First-principles data

| compound | symmetry | case | method | remark | result |
|---|---|---|---|---|---|
| W2C | P-31m, #162 | vacancy-mediated migration of Ca, substitutional on the W site, paired with a W vacancy, chemical potentials limited by the elemental phases or spontaneous vacancy formation, competing compounds neglected | r2SCAN | this method missed its lab check; diffusion in real samples may be far faster | activation energy of diffusion with equilibrium vacancies, W-rich 4.37 eV; activation energy of diffusion with equilibrium vacancies, C-rich 4.33 eV |
| W_Zn-doped Zn2SnO4 (P4122) at 3.12% Zn-site occupancy, 7.7×10²⁰ cm⁻³ | - | neutral impurity under periodic boundary conditions, site surrounded by 6 O, site-symmetry group 2, cell held at the undoped r2SCAN lattice, without spin-orbit coupling | LAK on r2SCAN geometries | not checked against measurements | rigid-band Fermi level above the CBM of the pristine host at the same electron density 0.945 eV; Fermi-level DOS of the undoped crystal in the rigid-band approximation (RBA) at the same electron density n 1.5e+21 per eV per cm³ |
| gaseous CoF(iPr-amd) | - | name: (N,N'-diisopropylacetamidinato)fluorocobalt | binary-encounter-Bethe (BEB) theory on Hartree-Fock orbitals with an ωB97M-V threshold | not checked against measurements; its ionization threshold is unsure | Maxwell-averaged electron ionisation rate coefficient ⟨σv⟩ at Te = 2 eV 4.5e-16 m³/s; Maxwell-averaged electron ionisation rate coefficient ⟨σv⟩ at Te = 3 eV 3.7e-15 m³/s; Maxwell-averaged electron ionisation rate coefficient ⟨σv⟩ at Te = 5 eV 2.6e-14 m³/s; Maxwell-averaged electron ionisation rate coefficient ⟨σv⟩ at Te = 10 eV 1.5e-13 m³/s |
| [Y(C6H5O2)(H2O)6]2+ = [Y(C6H4O2)(H2O)6]+ + H+ (aqueous) | - | ligand, in any protonation state: catecholate | PBE0-D3(BJ)/SMD//B3LYP-D4 with 12 explicit outer waters | the same calculation in ωB97M-V/SMD missed its lab check; the method's mean absolute error on like measurements is 2.2 log units | −log Ka at 25 °C 3.7 |
| amorphous In-Zn oxide (In:Zn = 1:3) | - | O atom (bonded to 2 In and 2 Zn at 1.98 to 2.24 Å), defect-free, quenched sample 6 | r2SCAN | such values missed their lab check; a learned potential made the glass | ¹⁷O quadrupolar coupling constant C_Q 2.86 MHz; quadrupolar asymmetry 0.37 |
| monoclinic ZrO2 | P2_1/c, #14 | C in an interstitial position (C_{i}), total spin moment of 1 μB in the -1 charge state and 0 μB in the -2 charge state, with a metastable structure in the -2 charge state | r2SCAN | one charge is never the lowest (negative U); this method missed its lab check | charge-state transition level (−/2−) referenced to the VBM 2.97 eV; charge-state transition level (−/2−) under the CBM 1.18 eV |
| Zr at the coincidence-site interface formed by Ru(0001) and WC-structure TaN(0001) with Ta termination | - | substituting on the most open Ru site, one solute atom per 1.01 nm², matched at 16:13 surface cells, rotated by 13.9°, TaN strained by 2.2% and 2.2% | r2SCAN | not checked against measurements; an idealized interface, with no sites tried inside the TaN | dopant or impurity segregation energy, bulk Ru substitutional site as zero (negative if trapped) 0.06 eV |
| rutile GeO2 | P42/mnm | Al on Ge's site next to F on O's site, charge 0, atom: O with 2 Ge at 1.86 to 1.87 Å and 1 Al at 1.87 Å, 1.9 Å from the defect | r2SCAN ΔSCF | such values missed their lab check | O 1s core-level shift (CLS) referenced to the ideal bulk crystal -0.39 eV; O 1s BE shift due to initial-state effects, relative to the perfect lattice -0.60 eV; final-state term of the O 1s CLS (referenced to the defect-free bulk) 0.21 eV |